DFT results

| formula | symmetry | case | functional | result |
|---|---|---|---|---|
| DyGa2 | P6/mmm | - | r2SCAN meta-GGA | elongation of the equilibrium crystal habit 1; degree of flatness of the equilibrium particle shape 1.09; weighted surface energy of the Wulff shape 1.19 J m⁻²; formation energy of a 5-nanometer particle -0.571 eV/atom; degree of sphericity of the equilibrium crystal habit 0.92; area fraction of {0001} facets in the Wulff shape 0.0 % |
| La4O4S3 | Amm2 | - | r2SCAN+rVV10 | bulk modulus B 89 GPa |
| AgAl2 | I4/mcm | (1 1 2) surface | r2SCAN meta-GGA | work function φ 4.3 eV |
| CrZr7(P2O7)8 | P-1 | - | DFT (PBEsol) | volumetric mass density 2.98 g/cc; ΔE vs. competing phases 15 meV/atom |
| NiRu5Al6 | Immm | (123) surface, no spin | r2SCAN meta-GGA | specific surface energy 2.4 J m⁻² |
| Ho3ONSe2 | C2/m | - | a fit to the RPA's screening (on r2SCAN's bands) | inverse screening length 1.29 Å⁻¹ |
| SrNiSn3 | I4mm | - | r2SCAN meta-GGA | volumetric mass density 6.80 g/cc; atomisation energy per atom 3.68 eV/atom; total DOS at the Fermi energy 0.342 per eV per atom |
| InGeTe3 | P-31m | - | DD-RSH-CAM with spin-orbit coupling | calculated band-gap energy 1.0 eV |